Relaxed structures from a DFT study of these cases:
- a 2-atom Mn cluster on Cu(100)
- a single Mn adatom on Cu(100)
- a 3-atom Mn cluster on Cu(100)
- a 4-atom Mn cluster on Cu(100)
- a 5-atom Mn cluster on Cu(100)
- a 6-atom Mn cluster on Cu(100)

They can include metastable forms and reference structures, such as a clean host or a free molecule. Learned potentials proposed many of the starting structures, and made any amorphous part.

A slab (Cu80Mn5, net moment 4.6 μB), relaxed in PBEsol with the first 32 atoms held:
85
Lattice="10.08 0 0 0 10.08 0 0 0 25.623" pbc="T T F"
Cu 0 0 2.002
Cu 2.52 0 2.002
Cu 5.04 0 2.002
Cu 7.56 0 2.002
Cu 0 2.52 2.002
Cu 2.52 2.52 2.002
Cu 5.04 2.52 2.002
Cu 7.56 2.52 2.002
Cu 0 5.04 2.002
Cu 2.52 5.04 2.002
Cu 5.04 5.04 2.002
Cu 7.56 5.04 2.002
Cu 0 7.56 2.002
Cu 2.52 7.56 2.002
Cu 5.04 7.56 2.002
Cu 7.56 7.56 2.002
Cu 1.26 1.26 3.783
Cu 3.78 1.26 3.783
Cu 6.3 1.26 3.783
Cu 8.82 1.26 3.783
Cu 1.26 3.78 3.783
Cu 3.78 3.78 3.783
Cu 6.3 3.78 3.783
Cu 8.82 3.78 3.783
Cu 1.26 6.3 3.783
Cu 3.78 6.3 3.783
Cu 6.3 6.3 3.783
Cu 8.82 6.3 3.783
Cu 1.26 8.82 3.783
Cu 3.78 8.82 3.783
Cu 6.3 8.82 3.783
Cu 8.82 8.82 3.783
Cu 0 2.52 5.566
Cu 2.516 2.52 5.569
Cu 5.04 2.521 5.569
Cu 7.564 2.52 5.569
Cu 0.002 5.046 5.565
Cu 2.517 5.043 5.569
Cu 5.04 5.044 5.57
Cu 7.565 5.046 5.57
Cu 0 7.56 5.569
Cu 2.514 7.557 5.565
Cu 5.04 7.56 5.566
Cu 7.566 7.562 5.565
Cu 2.514 10.074 5.569
Cu 5.04 10.076 5.569
Cu 7.563 10.077 5.568
Cu 10.077 10.073 5.565
Cu 3.77 1.25 7.332
Cu 6.311 1.249 7.336
Cu 1.25 1.259 7.348
Cu 3.769 3.791 7.337
Cu 6.309 3.79 7.335
Cu 8.829 3.78 7.349
Cu 6.3 6.31 7.349
Cu 3.779 8.81 7.348
Cu 8.823 1.257 7.355
Cu 1.257 3.782 7.356
Cu 1.267 6.293 7.368
Cu 3.777 6.303 7.356
Cu 8.825 6.305 7.359
Cu 1.255 8.814 7.359
Cu 6.302 8.818 7.355
Cu 8.813 8.827 7.368
Cu 5.038 2.518 9.012
Cu 7.56 -0.001 9.141
Cu 10.074 0.006 9.099
Cu 0 2.519 9.11
Cu 2.454 2.521 9.128
Cu 7.625 2.514 9.128
Cu 0.005 5.034 9.098
Cu 2.518 5.039 9.142
Cu 5.033 5.107 9.13
Cu 7.58 5.061 9.092
Cu 0 7.56 9.086
Cu 2.527 7.553 9.099
Cu 5.04 7.562 9.108
Cu 7.554 7.566 9.098
Cu 5.043 10.016 9.13
Cu 2.498 10.058 9.091
Mn 3.734 1.215 10.846
Mn 6.335 3.816 10.834
Mn 6.191 1.362 10.867
Mn 3.879 3.674 10.861
Mn 5.036 2.529 12.699

A slab (Cu80Mn6, net moment 9.7 μB), relaxed in r2SCAN+rVV10 with the first 32 atoms held:
86
Lattice="10.0709 0 0 0 10.0709 0 0 0 25.6" pbc="T T F"
Cu 0 0 2
Cu 2.518 0 2
Cu 5.035 0 2
Cu 7.553 0 2
Cu 0 2.518 2
Cu 2.518 2.518 2
Cu 5.035 2.518 2
Cu 7.553 2.518 2
Cu 0 5.035 2
Cu 2.518 5.035 2
Cu 5.035 5.035 2
Cu 7.553 5.035 2
Cu 0 7.553 2
Cu 2.518 7.553 2
Cu 5.035 7.553 2
Cu 7.553 7.553 2
Cu 1.259 1.259 3.78
Cu 3.777 1.259 3.78
Cu 6.294 1.259 3.78
Cu 8.812 1.259 3.78
Cu 1.259 3.777 3.78
Cu 3.777 3.777 3.78
Cu 6.294 3.777 3.78
Cu 8.812 3.777 3.78
Cu 1.259 6.294 3.78
Cu 3.777 6.294 3.78
Cu 6.294 6.294 3.78
Cu 8.812 6.294 3.78
Cu 1.259 8.812 3.78
Cu 3.777 8.812 3.78
Cu 6.294 8.812 3.78
Cu 8.812 8.812 3.78
Cu 2.518 -0.001 5.567
Cu 7.544 0.002 5.562
Cu 10.065 0.005 5.567
Cu 2.52 2.516 5.563
Cu 5.037 2.509 5.562
Cu 7.554 2.519 5.555
Cu 10.067 2.525 5.563
Cu 0.006 5.042 5.569
Cu 2.517 5.044 5.578
Cu 5.041 5.03 5.567
Cu 7.56 5.032 5.563
Cu 2.51 7.546 5.578
Cu 0.008 7.552 5.578
Cu 5.035 7.554 5.567
Cu 7.551 7.555 5.563
Cu 5.033 10.069 5.568
Cu 1.257 1.272 7.341
Cu 8.794 1.276 7.337
Cu 1.263 3.779 7.348
Cu 3.78 3.76 7.341
Cu 6.311 3.759 7.336
Cu 6.308 6.293 7.341
Cu 8.815 6.298 7.348
Cu 8.796 8.816 7.34
Cu 3.773 1.247 7.354
Cu 6.288 1.252 7.366
Cu 8.823 3.787 7.357
Cu 1.253 6.288 7.402
Cu 3.791 6.294 7.351
Cu 1.258 8.826 7.351
Cu 3.774 8.81 7.356
Cu 6.283 8.809 7.354
Cu 10.017 0.053 9.067
Cu 0.002 2.503 9.127
Cu 2.537 2.496 9.132
Cu 5.034 2.502 9.102
Cu 7.562 2.527 9.095
Cu 2.575 4.986 9.138
Cu 5.09 4.983 9.068
Cu 7.538 5.036 9.125
Cu 2.537 7.573 9.109
Cu 7.533 7.572 9.131
Cu 10.02 7.61 9.139
Cu 5.027 10.063 9.127
Cu 7.535 10.069 9.103
Cu 2.487 0.064 9.167
Cu 10.044 5.008 9.17
Cu 5.1 7.523 9.168
Mn 1.288 3.765 10.959
Mn 3.941 6.078 10.979
Mn 8.796 6.319 10.959
Mn 1.358 6.396 10.985
Mn 3.771 8.807 10.952
Mn 1.043 8.979 10.977

A slab (Cu80Mn6, net moment 9.7 μB), relaxed in r2SCAN+rVV10 with the first 32 atoms held:
86
Lattice="10.0709 0 0 0 10.0709 0 0 0 25.6" pbc="T T F"
Cu 0 0 2
Cu 2.518 0 2
Cu 5.035 0 2
Cu 7.553 0 2
Cu 0 2.518 2
Cu 2.518 2.518 2
Cu 5.035 2.518 2
Cu 7.553 2.518 2
Cu 0 5.035 2
Cu 2.518 5.035 2
Cu 5.035 5.035 2
Cu 7.553 5.035 2
Cu 0 7.553 2
Cu 2.518 7.553 2
Cu 5.035 7.553 2
Cu 7.553 7.553 2
Cu 1.259 1.259 3.78
Cu 3.777 1.259 3.78
Cu 6.294 1.259 3.78
Cu 8.812 1.259 3.78
Cu 1.259 3.777 3.78
Cu 3.777 3.777 3.78
Cu 6.294 3.777 3.78
Cu 8.812 3.777 3.78
Cu 1.259 6.294 3.78
Cu 3.777 6.294 3.78
Cu 6.294 6.294 3.78
Cu 8.812 6.294 3.78
Cu 1.259 8.812 3.78
Cu 3.777 8.812 3.78
Cu 6.294 8.812 3.78
Cu 8.812 8.812 3.78
Cu 0.003 0 5.564
Cu 2.524 0.007 5.567
Cu 5.03 0 5.563
Cu 2.52 2.519 5.571
Cu 5.035 2.519 5.565
Cu 7.554 2.52 5.576
Cu 10.066 2.521 5.573
Cu 2.522 5.038 5.57
Cu 5.039 5.039 5.565
Cu 7.551 5.03 5.57
Cu 10.069 5.031 5.569
Cu 7.547 7.547 5.561
Cu 0.002 7.552 5.56
Cu 2.525 7.555 5.56
Cu 5.037 7.551 5.558
Cu 7.547 10.068 5.565
Cu 8.812 1.249 7.342
Cu 6.285 1.26 7.347
Cu 1.26 3.773 7.347
Cu 1.257 6.304 7.338
Cu 3.787 6.306 7.348
Cu 8.807 6.289 7.342
Cu 1.268 8.821 7.335
Cu 6.284 8.8 7.337
Cu 8.816 8.801 7.331
Cu 1.259 1.262 7.352
Cu 3.776 1.268 7.363
Cu 3.784 3.777 7.355
Cu 6.293 3.776 7.366
Cu 8.804 3.779 7.375
Cu 6.304 6.285 7.366
Cu 3.774 8.82 7.36
Cu 2.522 0.007 9.12
Cu 5.032 0.006 9.102
Cu 5.035 2.52 9.125
Cu 7.498 2.486 9.141
Cu 10.069 2.495 9.118
Cu 5.026 5.035 9.11
Cu 0.025 5.075 9.123
Cu 2.547 5.072 9.076
Cu 0.025 7.58 9.101
Cu 2.514 7.568 9.097
Cu 5.039 7.557 9.087
Cu 7.555 7.563 9.123
Cu 0.005 10.01 9.137
Cu 7.52 10.023 9.063
Cu 2.567 2.534 9.16
Cu 7.511 5.033 9.179
Mn 8.886 6.351 10.932
Mn 8.657 1.045 10.956
Mn 1.271 1.242 10.983
Mn 8.78 3.699 10.974
Mn 1.348 3.943 10.959
Mn 10.003 2.518 12.94

A slab (Cu80Mn6, net moment 9.6 μB), relaxed in RPBE with the first 32 atoms held:
86
Lattice="10.3891 0 0 0 10.3891 0 0 0 26.409" pbc="T T F"
Cu 0 0 2.063
Cu 2.598 0 2.063
Cu 5.194 0 2.063
Cu 7.792 0 2.063
Cu 0 2.598 2.063
Cu 2.598 2.598 2.063
Cu 5.194 2.598 2.063
Cu 7.792 2.598 2.063
Cu 0 5.194 2.063
Cu 2.598 5.194 2.063
Cu 5.194 5.194 2.063
Cu 7.792 5.194 2.063
Cu 0 7.792 2.063
Cu 2.598 7.792 2.063
Cu 5.194 7.792 2.063
Cu 7.792 7.792 2.063
Cu 1.299 1.299 3.9
Cu 3.896 1.299 3.9
Cu 6.493 1.299 3.9
Cu 9.091 1.299 3.9
Cu 1.299 3.896 3.9
Cu 3.896 3.896 3.9
Cu 6.493 3.896 3.9
Cu 9.091 3.896 3.9
Cu 1.299 6.493 3.9
Cu 3.896 6.493 3.9
Cu 6.493 6.493 3.9
Cu 9.091 6.493 3.9
Cu 1.299 9.091 3.9
Cu 3.896 9.091 3.9
Cu 6.493 9.091 3.9
Cu 9.091 9.091 3.9
Cu 2.598 0.004 5.738
Cu 5.196 0.002 5.742
Cu 7.785 0.004 5.738
Cu 10.384 0.007 5.738
Cu 2.6 2.593 5.738
Cu 5.198 2.591 5.738
Cu 7.791 2.596 5.735
Cu 10.384 2.598 5.736
Cu 0.003 5.197 5.738
Cu 2.598 5.201 5.746
Cu 5.202 5.19 5.738
Cu 7.793 5.189 5.736
Cu 0.007 7.792 5.746
Cu 2.591 7.786 5.745
Cu 5.199 7.793 5.738
Cu 7.788 7.795 5.738
Cu 1.296 1.307 7.582
Cu 3.888 1.291 7.587
Cu 6.486 1.292 7.592
Cu 9.088 1.305 7.581
Cu 1.301 3.893 7.561
Cu 3.905 3.884 7.566
Cu 6.501 3.895 7.58
Cu 9.092 3.897 7.574
Cu 1.29 6.484 7.612
Cu 3.915 6.493 7.565
Cu 6.502 6.491 7.581
Cu 9.089 6.495 7.561
Cu 1.298 9.109 7.565
Cu 3.9 9.095 7.567
Cu 6.485 9.083 7.587
Cu 9.078 9.1 7.567
Cu 2.624 7.819 9.343
Cu 10.362 0.039 9.398
Cu 0.004 2.587 9.412
Cu 2.604 2.583 9.419
Cu 5.194 2.588 9.366
Cu 7.796 2.599 9.358
Cu 2.662 5.131 9.389
Cu 10.341 5.145 9.415
Cu 5.235 5.171 9.397
Cu 7.782 5.198 9.411
Cu 7.779 7.798 9.418
Cu 10.326 7.856 9.39
Cu 5.186 10.384 9.405
Cu 7.776 10.387 9.367
Cu 2.574 0.067 9.455
Cu 5.261 7.77 9.453
Mn 1.352 6.545 11.132
Mn 1.315 3.976 11.239
Mn 3.874 6.419 11.244
Mn 9.176 6.505 11.241
Mn 1.226 9.068 11.244
Mn 3.883 9.076 11.224

A slab (Cu80Mn6, net moment 9.6 μB), relaxed in PBEsol with the first 32 atoms held:
86
Lattice="10.08 0 0 0 10.08 0 0 0 25.623" pbc="T T F"
Cu 0 0 2.002
Cu 2.52 0 2.002
Cu 5.04 0 2.002
Cu 7.56 0 2.002
Cu 0 2.52 2.002
Cu 2.52 2.52 2.002
Cu 5.04 2.52 2.002
Cu 7.56 2.52 2.002
Cu 0 5.04 2.002
Cu 2.52 5.04 2.002
Cu 5.04 5.04 2.002
Cu 7.56 5.04 2.002
Cu 0 7.56 2.002
Cu 2.52 7.56 2.002
Cu 5.04 7.56 2.002
Cu 7.56 7.56 2.002
Cu 1.26 1.26 3.783
Cu 3.78 1.26 3.783
Cu 6.3 1.26 3.783
Cu 8.82 1.26 3.783
Cu 1.26 3.78 3.783
Cu 3.78 3.78 3.783
Cu 6.3 3.78 3.783
Cu 8.82 3.78 3.783
Cu 1.26 6.3 3.783
Cu 3.78 6.3 3.783
Cu 6.3 6.3 3.783
Cu 8.82 6.3 3.783
Cu 1.26 8.82 3.783
Cu 3.78 8.82 3.783
Cu 6.3 8.82 3.783
Cu 8.82 8.82 3.783
Cu 2.522 0.008 5.568
Cu 5.044 0.004 5.573
Cu 7.55 0.006 5.57
Cu 10.073 0.011 5.567
Cu 2.524 2.513 5.569
Cu 5.046 2.511 5.57
Cu 7.557 2.517 5.569
Cu 10.074 2.517 5.566
Cu 2.523 5.041 5.573
Cu 5.051 5.034 5.567
Cu 7.557 5.034 5.566
Cu 10.079 5.038 5.566
Cu 0.001 7.563 5.573
Cu 2.518 7.558 5.573
Cu 5.048 7.562 5.568
Cu 7.553 7.563 5.569
Cu 1.26 3.766 7.332
Cu 3.796 3.761 7.339
Cu 8.815 3.775 7.35
Cu 3.81 6.296 7.328
Cu 8.806 6.3 7.332
Cu 3.793 8.834 7.338
Cu 8.8 8.836 7.339
Cu 1.256 8.85 7.328
Cu 1.256 1.271 7.367
Cu 3.772 1.253 7.374
Cu 6.293 1.253 7.381
Cu 8.82 1.267 7.368
Cu 6.307 3.78 7.368
Cu 1.248 6.288 7.357
Cu 6.311 6.296 7.368
Cu 6.292 8.812 7.374
Cu 2.543 7.583 9.012
Cu 10.057 0.031 9.137
Cu 5.036 2.511 9.105
Cu 7.567 2.527 9.098
Cu 2.581 4.983 9.071
Cu 5.071 5.018 9.138
Cu 10.036 4.994 9.101
Cu 10.022 7.62 9.071
Cu 5.026 10.066 9.149
Cu 7.551 10.077 9.104
Cu 2.49 0.06 9.18
Cu 0.009 2.511 9.157
Cu 2.526 2.515 9.159
Cu 7.552 5.048 9.156
Cu 5.099 7.531 9.18
Cu 7.555 7.565 9.159
Mn 1.315 6.356 10.745
Mn 1.281 3.946 10.904
Mn 3.675 6.247 10.894
Mn 8.986 6.316 10.903
Mn 1.205 8.716 10.894
Mn 3.711 8.752 10.883

A slab (Cu80Mn6, net moment 9.4 μB), relaxed in RPBE with the first 32 atoms held:
86
Lattice="10.3891 0 0 0 10.3891 0 0 0 26.409" pbc="T T F"
Cu 0 0 2.063
Cu 2.598 0 2.063
Cu 5.194 0 2.063
Cu 7.792 0 2.063
Cu 0 2.598 2.063
Cu 2.598 2.598 2.063
Cu 5.194 2.598 2.063
Cu 7.792 2.598 2.063
Cu 0 5.194 2.063
Cu 2.598 5.194 2.063
Cu 5.194 5.194 2.063
Cu 7.792 5.194 2.063
Cu 0 7.792 2.063
Cu 2.598 7.792 2.063
Cu 5.194 7.792 2.063
Cu 7.792 7.792 2.063
Cu 1.299 1.299 3.9
Cu 3.896 1.299 3.9
Cu 6.493 1.299 3.9
Cu 9.091 1.299 3.9
Cu 1.299 3.896 3.9
Cu 3.896 3.896 3.9
Cu 6.493 3.896 3.9
Cu 9.091 3.896 3.9
Cu 1.299 6.493 3.9
Cu 3.896 6.493 3.9
Cu 6.493 6.493 3.9
Cu 9.091 6.493 3.9
Cu 1.299 9.091 3.9
Cu 3.896 9.091 3.9
Cu 6.493 9.091 3.9
Cu 9.091 9.091 3.9
Cu 2.604 0.002 5.74
Cu 2.602 2.598 5.739
Cu 5.193 2.596 5.738
Cu 7.787 2.596 5.745
Cu 10.383 2.598 5.739
Cu 0.001 5.195 5.736
Cu 2.607 5.203 5.738
Cu 5.2 5.201 5.737
Cu 7.787 5.192 5.739
Cu 0.002 7.795 5.734
Cu 2.607 7.799 5.735
Cu 5.198 7.794 5.74
Cu 7.785 7.788 5.736
Cu -0.001 10.383 5.737
Cu 5.189 10.386 5.741
Cu 7.783 10.38 5.74
Cu 1.307 3.897 7.547
Cu 1.298 1.294 7.56
Cu 3.887 1.307 7.593
Cu 6.482 1.294 7.582
Cu 9.081 1.281 7.557
Cu 3.904 3.899 7.577
Cu 6.492 3.894 7.587
Cu 9.077 3.901 7.576
Cu 1.305 6.512 7.558
Cu 3.91 6.507 7.579
Cu 6.511 6.483 7.597
Cu 9.089 6.489 7.56
Cu 1.3 9.101 7.578
Cu 3.889 9.107 7.599
Cu 6.493 9.078 7.586
Cu 9.092 9.076 7.575
Cu 0 2.579 9.323
Cu 2.576 0.03 9.425
Cu 5.177 0.009 9.378
Cu 2.644 2.62 9.436
Cu 5.186 2.603 9.392
Cu 7.727 2.576 9.415
Cu 0.045 5.234 9.361
Cu 2.63 5.229 9.357
Cu 5.193 5.19 9.379
Cu 0.022 7.804 9.401
Cu 2.599 7.815 9.367
Cu 5.209 7.792 9.364
Cu 7.812 7.78 9.425
Cu 7.764 10.348 9.374
Cu 10.385 10.326 9.436
Cu 7.75 5.172 9.46
Mn 8.982 1.209 11.233
Mn 9.173 3.8 11.206
Mn 1.337 4.035 11.226
Mn 9.175 6.416 11.216
Mn 1.208 1.404 11.257
Mn 10.31 2.675 13.154

A slab (Cu80Mn6, net moment 9.2 μB), relaxed in PBEsol with the first 32 atoms held:
86
Lattice="10.08 0 0 0 10.08 0 0 0 25.623" pbc="T T F"
Cu 0 0 2.002
Cu 2.52 0 2.002
Cu 5.04 0 2.002
Cu 7.56 0 2.002
Cu 0 2.52 2.002
Cu 2.52 2.52 2.002
Cu 5.04 2.52 2.002
Cu 7.56 2.52 2.002
Cu 0 5.04 2.002
Cu 2.52 5.04 2.002
Cu 5.04 5.04 2.002
Cu 7.56 5.04 2.002
Cu 0 7.56 2.002
Cu 2.52 7.56 2.002
Cu 5.04 7.56 2.002
Cu 7.56 7.56 2.002
Cu 1.26 1.26 3.783
Cu 3.78 1.26 3.783
Cu 6.3 1.26 3.783
Cu 8.82 1.26 3.783
Cu 1.26 3.78 3.783
Cu 3.78 3.78 3.783
Cu 6.3 3.78 3.783
Cu 8.82 3.78 3.783
Cu 1.26 6.3 3.783
Cu 3.78 6.3 3.783
Cu 6.3 6.3 3.783
Cu 8.82 6.3 3.783
Cu 1.26 8.82 3.783
Cu 3.78 8.82 3.783
Cu 6.3 8.82 3.783
Cu 8.82 8.82 3.783
Cu 2.527 0 5.568
Cu 2.526 2.518 5.567
Cu 5.038 2.517 5.568
Cu 7.554 2.517 5.573
Cu 10.074 2.518 5.572
Cu 2.53 5.049 5.566
Cu 5.044 5.047 5.565
Cu 7.553 5.039 5.567
Cu 10.079 5.042 5.567
Cu 0.001 7.566 5.565
Cu 2.531 7.571 5.564
Cu 5.043 7.564 5.571
Cu 7.553 7.557 5.566
Cu -0.001 10.073 5.569
Cu 5.035 10.074 5.572
Cu 7.552 10.069 5.571
Cu 1.269 1.246 7.335
Cu 8.807 1.236 7.334
Cu 1.276 3.782 7.316
Cu 3.788 3.783 7.349
Cu 8.797 3.79 7.346
Cu 1.27 6.327 7.326
Cu 8.811 6.303 7.338
Cu 3.774 1.264 7.369
Cu 6.289 1.252 7.353
Cu 6.293 3.78 7.358
Cu 3.793 6.316 7.355
Cu 6.313 6.293 7.371
Cu 1.264 8.83 7.361
Cu 3.774 8.835 7.38
Cu 6.303 8.805 7.368
Cu 8.821 8.802 7.359
Cu 0.004 2.501 9.007
Cu 0.046 5.087 9.048
Cu 5.032 0.008 9.106
Cu 5.033 2.522 9.112
Cu 7.493 2.502 9.127
Cu 5.027 5.036 9.103
Cu 2.549 5.075 9.081
Cu 0.021 7.571 9.141
Cu 2.52 7.58 9.101
Cu 5.053 7.559 9.097
Cu 7.538 10.041 9.108
Cu 2.502 0.03 9.163
Cu 2.569 2.542 9.151
Cu 7.505 5.02 9.178
Cu 7.581 7.541 9.164
Cu -0.001 10.017 9.16
Mn 8.945 3.692 10.807
Mn 8.739 1.218 10.873
Mn 1.132 1.411 10.916
Mn 1.26 3.898 10.852
Mn 8.917 6.161 10.889
Mn 9.95 2.685 12.662
